r2SCAN+U predicts that DyCrO3 (space group Pnma) (temperature: 300, grain: 50) has a four-phonon contribution to the total scattering rate of heat-carrying phonons at 300 K (BTE, r2SCAN+U) of 6.7 %, a Λ50 (r2SCAN+U phonon BTE, 300 K) of 93.7 nm and a r2SCAN+U lattice thermal conductivity at 300 K for a grain size of 50 nm, normalized to the bulk value of 42.7 %.
r2SCAN+U+rVV10 gives α-copper(II) iodate a shear modulus of elasticity of 23 GPa and an E of 58 GPa.
phonons alone in r2SCAN, at 300 K gives Ag4Pd3 (space group R-3m) (spin-orbit: if heavy) a phonon-limited electrical resistivity at 300 K of 3.09 uOhm cm and a conduction-electron mean free path at 300 K calculated with r2SCAN plus any correction for spin-orbit interaction of 43.0 nm.
DFT (r2SCAN) gives Pd4Si (space group I4/m) an average volume per atom of 14.6 Å³/atom.
r2SCAN+U with the gap of HSE06, with independent particles gives CaMg3Ti4O12 (space group Im-3) an imaginary refractive index k of the film at 365 nm of 0.00 and a refractive index n of the film at 365 nm of 2.52.
hybrid DFT (HSE06) predicts that Rb2TeS4 (space group P2_1/c) has an average volume per atom of 35.8 Å³/atom.
HSE06, on the structure from r2SCAN+U gives W3Bi17O34 (space group P1) an ε∞ of 5.24.
r2SCAN with the coupling to phonons predicts that Ni2Zn3Si (space group Fd-3m) has a r2SCAN electronic specific heat coefficient γ, including any spin-orbit correction of 5.32 mJ/(mol K²).